First-principles data

When the aqueous cleavage of the Sn-O bond of Sn(CH3)(OH)2-OSn(OH)2CH3 (a cluster model of a tin-oxo resist) by two HF (3 further explicit waters, etchant at 1 mol/L, its parts already together, a path on which the metal first binds the new group) is calculated with ωB97M-V/SMD//B3LYP-D4 (remark: this method missed its lab check; no saddle was found, so a constrained structure stands in for it; includes the metal's uptake of water; the metal may hold too few waters; forms with a further bridge, which can be much lower, were left out), the electronic energy of the third transition state relative to the separated reactants (Sn-F forms) is -99.7 kJ/mol.
When HF-mediated Ge–O bond cleavage of Ge(OH)₃-OH in water (microsolvated by 3 extra waters, 1 mol/L etchant, associative route) is calculated with ωB97M-V/SMD//B3LYP-D4 (remark: this method missed its lab check), the electronic energy of the third transition state relative to the separated reactants (Ge-O breaks) is -46.1 kJ/mol and the electronic energy of the product complex relative to the separated reactants is -59.4 kJ/mol.
We ran ωB97M-V/SMD//B3LYP-D4 on the aqueous cleavage of the Ti-N bond of Ti(OH)3-NHTi(OH)3 (a cluster model of the oxidised surface of a nitride of Ti) by two HF (extra explicit H2O: 3, etchant: 1 mol/L, preassociated, pathway: metal binds incoming ligand first) (remark: this method missed its lab check; no saddle was found, so a constrained structure stands in for it; includes the metal's uptake of water; the metal may hold too few waters; forms with a further bridge, which can be much lower, were left out) and found that its electronic energy of the third transition state relative to the separated reactants (Ti-N breaks) is -142.0 kJ/mol.
When the aqueous wet-etch step in which two HF together break the Al-N bond of the AlN model Al(OH)₂(H₂O)-NHAl(OH)₂(H₂O) (extra explicit H2O: 3, etchant: 1 mol/L, preassociated, pathway: metal binds incoming ligand first) is calculated with ωB97M-V/SMD//B3LYP-D4 (remark: this method missed its lab check; no saddle was found, so a constrained structure stands in for it; includes the metal's uptake of water; the metal may hold too few waters; forms with a further bridge, which can be much lower, were left out), the electronic energy of the third transition state relative to the separated reactants (Al-N breaks) is -127.7 kJ/mol.